Computed values

* NiAs(10-10)/AlN(11-20) contact: r²SCAN+rVV10 with HSE06 band edges (remark: this method failed a lab check: a barrier's change between two metals on one substrate) Ec − EF at the interface 2.54 eV, EF − Ev at the interface 3.10 eV
* RuB2(110)/SrSnO3(001) contact: r²SCAN+rVV10 with HSE06 band edges (remark: this method failed a lab check: a barrier's change between two metals on one substrate) Ec − EF at the interface 0.294 eV, EF − Ev at the interface 3.28 eV
* I41/amd YSi2(001) on P-4m2 InGaAs2(100) [zincblende (110)]: r²SCAN+rVV10 with HSE06 band edges (remark: this method failed a lab check: a barrier's change between two metals on one substrate) Ec − EF at the interface 0.164 eV, EF − Ev at the interface 0.395 eV
* ZrSi2 on SiGe(001): r²SCAN with HSE06 band edges Ec − EF at the interface 0.644 eV, EF − Ev at the interface 0.391 eV